Simulation summary

## chd adsorbed on Ir(111) precovered with 2.5 Me-amd per nm², 1.61 nm² cell, Me-amd: N,N'-dimethylacetamidinate, chd: 1,3-cyclohexadiene
rev-vdW-DF2 results
remark: this method missed its lab check on clean surfaces; the clean surface's cell may differ in width
change in adsorption energy from the clean surface (positive if weaker): 0.90 eV

## CH3CHOH adsorbed on Mo(110) precovered with 2.3 acac per nm², 1.75 nm² cell, acac: acetylacetonate
optB88-vdW//rev-vdW-DF2 results
remark: the same calculation in rev-vdW-DF2 missed its lab check on clean surfaces; the layer has a lower arrangement that the search missed; the clean surface's cell may differ in width
change in adsorption energy from the clean surface (positive if weaker): 0.55 eV